Computed values

Calculations on the (10-10) surface of Mg5Zn [R32] (4.6 Å film) with r²SCAN yield an electron work function of 3.56 eV. Calculations on rhombohedral HfV3C4(11-20) [R-3m] (film thickness 7.5 Å) with HSE yield an electron work function of 3.84 eV. With r²SCAN, we obtain for monoclinic CuI2Br(0 1 0) [P21/m] (film thickness 11.9 Å) (remark: doubtful: a missing or small moment may come from starting with too little spin, or none) an electron work function of 6.63 eV. Calculations on a (010)-cut slab of Mn3Fe2Co (roughly 8 angstroms thick, using the ordered phase's crystallographic axes) with GGA-PBEsol (remark: doubtful) yield an electron work function of 4.96 eV.